compound & space group & system & method & remark & calculated band-gap energy [eV] & measured \\
\hline
MgLa2P2(1 0 1) & P4/mbm & film thickness 10.6 Å & HSE12s & doubtful: the gap is so narrow that the bands may be crossed or inverted & 0.06 & - \\
LiO2(0 0 1) & Pbca & film thickness 11.0 Å & HSE06 & - & 2.14 & - \\
Cd4ZnSSe4(11-20) & R3m & film thickness 4.2 Å & r2SCAN & - & 2.40 & - \\
B2CS(1 1 0) & I-42d & film thickness 8.8 Å & HSE06 & - & 1.57 & - \\
Sn3P2Se6 & P-3 & - & WC & - & 0.00 & - \\
Ba2HfS2Se2 & I4/mmm & (100) surface, 12.3 Å film & r2SCAN & - & 1.01 & - \\
Ca2Ir2GaAl(0 0 1) & C2/c & film thickness 4.2 Å & BLYP & - & 0.00 & - \\
Ge3Se4(0 1 0) & C2/m & film thickness 7.4 Å & HSE06 & - & 0.90 & - \\
Hf3TaRh2 & P4/mmm & - & r2SCAN+SOC & - & 0.00 & - \\
Y2InSn2(1 0 0) & P4/mbm & film thickness 11.6 Å & HISS & - & 0.00 & - \\
BaSiTe3(1 0 0) & P-1 & film thickness 16.9 Å & PBEsol & - & 0.96 & - \\
K2CdSnS4(0 0 1) & I-42m & film thickness 13.4 Å & PBEsol & - & 0.43 & bulk K2CdSnS4 (monoclinic): band gap = 2.2 eV \\
ScTlSe2 & R-3m & - & HSE06 & - & 1.06 & - \\
MgLu2TiO6(0 1 0) & P21/c & film thickness 5.5 Å & SOGGA & - & 3.27 & - \\
HfTiSnSe3S3 & Cm & - & r2SCAN+D3(BJ) & - & 0.50 & - \\
LaTi2Ga4(1 0 0) & I4/mmm & film thickness 10.3 Å & PBEsol & - & 0.00 & - \\
Fe4Al3Si(1 1 0) & P4/mmm & film thickness 6.0 Å & r2SCAN & - & 0.00 & - \\
ScPd2In7 & I4/mmm & (100) surface, 9.0 Å film & HSE06 & - & 0.00 & - \\
Mn3N2 & - & (101) film, about 11 Å thick & HSE06 & not the ground state & 0.00 & - \\
BaRuPF & P4/nmm & (100) surface, 10.2 Å film & PBEsol & - & 0.00 & - \\
CaNiSi2 & Cmcm & (001) surface, 5.8 Å film & HSE06 & - & 0.00 & - \\
CaPdBi & F-43m & (110) surface, 7.1 Å film & PBEsol & - & 0.00 & - \\
WRu2Ga(1 1 0) & P4/mmm & film thickness 4.2 Å & HSE06 & - & 0.00 & - \\
Au3Ag3Al2 & P-62m & (10-10) surface, 12.5 Å film & r2SCAN & - & 0.00 & - \\